## interstitial Au in amorphous SiO₂, E_F = E_CBM − E_g/2
DD-PBE0 on r2SCAN geometries results
remark: not checked against measurements; a learned potential made the glass
lowest-energy charge state: 1 e

## transition state for the gas-phase protolysis reaction WH(O)Cl₃ + H₂ → WH₂(O)Cl₂ + HCl, via the spin-singlet route
ωB97X-V results
magnitude of ν_imag: 696 1/cm
additional inter-reactant W–H bond distance: 2.01 angstrom
MBO(W–H) for the additional bond between reactants 1 and 2: 0.22
Hirshfeld partial charge summed over the first reactant's atoms: -0.09 e

## Si–O bond hydrolysis of Si(OH)₃-OH in water, associative path, 1 extra explicit water, pure water
r2SCAN-D4/SMD//B3LYP-D4 results
remark: this method missed its lab check
G_rel of the reactant complex (RC) at 25 °C, with the infinitely separated reactants set to zero: 7.8 kJ mol⁻¹
ΔG_TS1 relative to the sum of the isolated reactants (Si–O bond making, T = 25 °C): 62.5 kJ mol⁻¹
ΔG(INT) vs. separated reactants (adduct, 25 °C): 58.4 kJ mol⁻¹
ΔG(TS2, Si–O cleavage + 2 H transfers) vs. separated reactants at 25 °C: 93.2 kJ mol⁻¹
Gibbs free energy change from the separated reactants to the product complex at 25 °C: 8.0 kJ mol⁻¹

## the reaction RhCl(CO)2* + H* → Rh(CO)2* + HCl* on Al/Rh-terminated RhAl(110) precovered with 11.9 H per nm², 1.01 nm² cell
harmonic transition-state theory on RPBE//rev-vdW-DF2 results
remark: may be too fast, as any rise to the separated fragments isn't counted
log10 of the forward rate constant in s⁻¹ at 200 °C, per site at unit coverages: 1.0
log10 of the forward rate constant in s⁻¹ at 300 °C, per site at unit coverages: 3.3
log10 of the forward rate constant in s⁻¹ at 400 °C, per site at unit coverages: 4.9